Computed values

crystal & space group & system & functional & remark & result \\
\hline
W-on-Ga substitutional defect near the amorphous HfO2/amorphous InGa3Zn2O8 heterointerface & - & at a depth of 0.9 Å in amorphous InGa3Zn2O8 from interface 2, 4-fold coordinated by O & HSE06 & one site in one model; one charge is only metastable; the glass itself may hold the carrier; includes a wider rearrangement of the stack & E(+2/0) − E_V, with E_V of amorphous HfO2 3.37 eV; E_C − E_t (+2/0, a-HfO2) 2.19 eV \\
Au monomer at an A step (square microfacet) on Ir(111) & - & - & transition-state theory on RPBE with r²SCAN+rVV10's prefactor & the same calculation in r2SCAN+rVV10 missed its lab check on barriers & rate constant k(25 °C) per path for terrace hops 5.3e+09 s⁻¹; rate constant k(100 °C) per path for terrace hops 1.6e+10 s⁻¹; rate constant k(250 °C) per path for terrace hops 5.6e+10 s⁻¹ \\
hydroxylated α-cristobalite SiO2(101) (single silanols, 4.9 OH/nm²) & - & band of the O-H stretch of OH bonded to Hf (the lower in wavenumber of 2 such; one mode per cell) at the reacting site after the step Hf-O-H* + Ti(OMe)4 → Hf-O-Ti(OMe)3* + MeOH (earlier: HfCl4 binds at O-H and loses Cl as HCl, then H2O replaces the grafted group's Cl with OH, releasing HCl (three times)), lateral cell size 1.6 nm² & rev-vdW-DF2 & not checked against measurements; the product may have lower forms & infrared intensity per cell for polarization perpendicular to the surface 3.0 km/mol \\
the reaction CHCHNCH* → CHCHN* + CH* on Al-terminated NiAl(100) & - & - & harmonic transition-state theory on RPBE//rev-vdW-DF2 & - & log10 of the forward rate constant in s⁻¹ at 200 °C 6.3; log10 of the forward rate constant in s⁻¹ at 300 °C 7.5; log10 of the forward rate constant in s⁻¹ at 400 °C 8.3; log10(k_rev/s⁻¹) at 300 °C, per site at unit coverages -3.4 \\
C_i beneath the ferromagnetic Co(0001) surface & - & C areal density 2.1 nm⁻², energetically preferred site between 2.15 and 4.3 Å deep & r²SCAN+rVV10 on rescaled rev-vdW-DF2 geometries & the same calculation in rev-vdW-DF2 missed its lab check on pure metals & reaction energy for CH4(g) → C(absorbed) + 2 H2(g) (negative if exothermic) 2.45 eV; ΔE vs. C(ads) -0.08 eV \\
stibnite (Sb2S3) & - & tantalum dopant on an antimony site (Ta_Sb), Wyckoff 4c, CN = 5 (S), d_avg = 2.70 Å & DD-RSH-CAM & - & nearest-neighbor Ta-S distance (charge state +2) 2.33 angstrom; Ta displacement from the ideal lattice site, charge state +2 0.25 angstrom; nearest-neighbor Ta-S distance (charge state +1) 2.43 angstrom; Ta displacement from the ideal lattice site, charge state +1 0.23 angstrom; nearest-neighbor Ta-S distance (charge state -1) 2.36 angstrom; Ta displacement from the ideal lattice site, charge state -1 0.26 angstrom \\
bond-breaking step CH3OH* → CH2OH* + H* on oxygen-precovered molybdenum (110), 8.0 O nm⁻² & - & simulation cell of 1.12 nm² in the surface plane & rev-vdW-DF2 & not checked against measurements & energy change of the surface reaction, each species adsorbed on its own 0.03 eV \\
bilayer of HfSSe (Se-Hf-S from the bottom) on GaSe sliding from AbbA BaC to AbbA CbA stacking & - & stacking written from the bottom layer up, anion sites capitalized, lattice mismatch fully accommodated by strain & LDA & not checked against measurements & peak interlayer shear stress (out of AbbA CbA stacking) 477 MPa \\
SnF4 (001) surface & - & ligand transfer F* + Ga(CH3)3 → CH3* + GaF(CH3)2, which hands CH3 to a top Sn atom (originally bonded to 6 F), lateral cell area of 1.65 nm² & HSE06-D3(BJ)//r²SCAN+rVV10 & r2SCAN+rVV10 missed its lab check on barriers; its electronic state is in doubt & ΔE‡ relative to the adsorbed state 0.47 eV \\
a-In–Ga–Zn–O with cation ratio In:Ga:Zn = 2:1:3 & - & O atom (neighbours Zn at 1.85 Å (which has 4 O), Zn at 1.94 Å (5 O), In at 2.16 Å (4 O); 3.3 Å from the defect) at an O vacancy holding one H (charge -1; as H on metal; the missing O was bonded to 3 In; nearest metals In at 2.1 Å, In at 2.6 Å, In at 2.6 Å, Ga at 2.6 Å and Ga at 3.1 Å) & r2SCAN & such values missed their lab check; a learned potential made the glass; the structure isn't a minimum in HSE06; it may ionize in a larger cell; metals trap two of the electrons, and in HSE06 such forms are almost never as stable as charge +1 & C_Q (e²qQ/h) of ¹⁷O 4.08 MHz; EFG asymmetry parameter η 0.74 \\
wurtzite BeO & #186 & fluorine dopant on an oxygen site (F_O), total magnetic moment 1 μB for q = -2 and 0 μB for q = -3, metastable configuration at q = -3 & HSE06 & one charge is never the lowest (negative U) & mass-weighted atomic displacement between the relaxed -2 and -3 charge states 2.84 amu^½ Å; maximum atomic displacement between charge states -2 and -3 0.45 angstrom \\
interstitial O defect in the near-interface region of a SiO2/4H-SiC(1-100) stack & - & 0.0 Å deep in the 4H-SiC at interface 2, +1 charge state bonded to 1 C + 1 Si, -2 charge state bonded to 2 Si & HISS & one site in one model; a metastable level in HSE06; its rebonding leaves an atom further out short of a bond; the defect moves or rebonds away from this site; its depth differs with its charge; the same calculation in HSE06 missed its lab check & Fermi level above the 4H-SiC VBM at which charge states -1 and -2 have equal formation energy 2.75 eV \\
penetration of atomic oxygen into the aluminum-terminated (100) surface of RuAl & - & 9.8 at./nm² of adsorbed O (7 per simulation cell), surface-to-subsurface migration of the weakest-bound atom between its most stable sites, final depth up to 2.15 Å, others as surface spectators & RPBE + harmonic transition-state theory on rescaled rev-vdW-DF2 geometries and vibrations & not checked against measurements; the layer reconstructs the surface, and other reconstructions may be lower; a whole plane shifted sideways, so it may depend on the slab's size; rough, as the saddle is mainly a motion of other atoms; the saddle leads to a state with another adatom moved & log10 k (k in s⁻¹) at 200 °C 1.7; log10 k (k in s⁻¹) at 300 °C 3.7; log10 k (k in s⁻¹) at 400 °C 5.1 \\
the gas-phase protolysis Ta(CH3)3(NH2)Cl + NH3 → Ta(CH3)3(NH2)2 + HCl & - & - & CCSD(T)//ωB97X-D3(BJ) & the same calculation in ωB97M-V missed its lab check on activation energies; the saddle lies below the separated products; a lower saddle may exist; its basis overbinds saddles with such heavy atoms, so the barrier is probably too low & ΔH‡(298 K) relative to separated reactants on the singlet surface 66.7 kJ mol⁻¹ \\
amorphous Na2Si2O5 & - & reaction Si-O + HF → Si-F + H-O of one molecule with one Si-O bond, at one 1.57 Å bond picked for a low transition state, with the attacked Si bonded to 4 O, and the leaving O to 1 Si and 3 Na at angles of 99°, 101° and 116° to the bond & r²SCAN+rVV10 & this method missed its lab check on reaction energies; a learned potential made the glass; other bonds change too; the search is unsure in glasses with a metal; the molecule falls apart with no barrier; the attacked bond doesn't fully break & free energy change of the reaction at 25 °C with every gaseous species at 1 bar -0.51 eV; free energy change of the reaction at 400 °C with every gaseous species at 1 bar 0.08 eV; free energy change of the reaction at 900 °C with every gaseous species at 1 bar 0.84 eV \\
first transition state in the aqueous oxidation of the Si-H bond of Si(SiH3)2(OH)-H (a cluster model of silicon) by ClO⁻ & - & 3 further explicit waters, etchant at 1 mol/L, multistep oxidation; at this point: Si-O forms & ωB97M-V/SMD//B3LYP-D4 & - & Si(central)–H(leaving) Wiberg index 0.89; intrinsic atomic orbital (IAO) charge on the Si center 0.69 e; charge of the departing H atom in the intrinsic atomic orbital basis -0.17 e; Wiberg index for the partially formed Si-O bond 0.23 \\